Calculated properties

Crystal, Space group, Method, Result
Pt2In2B, Immm, DFT (r2SCAN), E_f -0.25 eV/atom
Cu4Zn2Si2Se5S3, P1, r2SCAN+rVV10+SOC, electron effective mass 0.18 m0
orthorhombic NbMoAl, No. 74, DFT (r2SCAN), ρ 7.283 g/cm^3; mean distance to the closest neighbouring atom 2.714 angstrom; lattice constant a 5.070 angstrom; b lattice parameter 5.241 angstrom; c-axis length 7.409 angstrom; average nearest-neighbor distance at the 6-coordinate Mo site 2.577 angstrom
hexagonal PdNiP, No. 189, PBEsol+DMFT, maximum long-time d-shell magnetic moment in the paramagnetic phase 0.059 μ_B; maximum instantaneous local moment of a d shell 0.991 μ_B; effective mass enhancement 1.165